Computed values

AlYO3 (space group R-3) by r²SCAN → mean electron effective mass 2.07 m_e
CdSrBaBr6 (space group Imm2) by HSE06 → mean electron effective mass 0.50 m_e
InSiTe3 (space group C2/m) by LDA (remark: doubtful) → mean electron effective mass 0.46 m_e
GaScZnS3Te (space group P1) by LAK → mean electron effective mass 1.41 m_e
AgNa3Br3I (space group Pm-3m) by r²SCAN → mean electron effective mass 0.30 m_e
InGa2AsS3 (space group Cm) by LDA → mean electron effective mass 0.12 m_e
Zn2Mg3Se2Te3 (space group Imm2) by HSE06 → mean electron effective mass 0.18 m_e
NiPb2F6 (space group P-3) by rVV10 (remark: doubtful) → mean electron effective mass 2.40 m_e
RbAgTiF6 (space group P312) by r2SCAN+D3(BJ)-ATM (remark: doubtful) → mean electron effective mass 6.20 m_e
Cd2MgS2Se (space group I-4m2), lattice fixed to that of MgZn2S2Se by WC → mean electron effective mass 0.17 m_e
IrKSe2 (space group R3m) by HISS+SOC → mean electron effective mass 0.36 m_e
LiNa3Cl3Br (space group P4/mmm) by PBEsol → mean electron effective mass 0.38 m_e
Sc3Na2KSe6 (space group Cm) by r²SCAN (remark: doubtful) → mean electron effective mass 0.86 m_e
ZnCd4Mg2Te7 (space group R3m) by PBEsol → mean electron effective mass 0.09 m_e
YGeNO2 (space group Imma) by TASK → mean electron effective mass 0.69 m_e
PdBaO3 (space group C2/m) by vdW-DF (remark: doubtful) → mean electron effective mass 1.25 m_e
ordered BeSe0.4Te0.6 (space group I-4m2) by PBEsol → mean electron effective mass 0.40 m_e
LiSbAs2 (space group I-42d) by HSE06 (remark: doubtful) → mean electron effective mass 0.51 m_e
Be2CdZnSe4 (space group R3m) by MS-PBEl → mean electron effective mass 0.17 m_e
ThLi2Br6 (space group P-31m) by optB88-vdW (remark: doubtful) → mean electron effective mass 8.57 m_e
Nb3LiO8 (space group Cm) by r2SCAN+D3(BJ)-ATM (remark: doubtful) → mean electron effective mass 3.18 m_e
Li2Sr2PAs (space group P-6m2) by r²SCAN → mean electron effective mass 0.45 m_e
wolframite-type NbGaO4 by TASK → mean electron effective mass 1.13 m_e
ordered Ba0.5Sr0.5O2 (space group Pmmn), (2,2) superlattice by mBEEF → mean electron effective mass 0.75 m_e
NaLi2SeCl (space group I4mm) by PBEsol → mean electron effective mass 0.38 m_e
LaRb3Cl6 (space group R-3) by HISS → mean electron effective mass 0.49 m_e
In2S2Se (space group Immm) by PBEsol (remark: doubtful) → mean electron effective mass 0.72 m_e
BiBa4TeSBr (space group I-4m2) by HSE06 → mean electron effective mass 0.38 m_e
Bi4As2Se3O (space group Cm) by r²SCAN → mean electron effective mass 0.24 m_e
ordered Rb2S0.5Te0.5 (space group R-3m) by HSE06 → mean electron effective mass 0.33 m_e
NiO2F2 (space group P-1) by LDA+U (remark: doubtful) → mean electron effective mass 2.91 m_e
MgAsO3 (space group R-3) by TASK → mean electron effective mass 0.65 m_e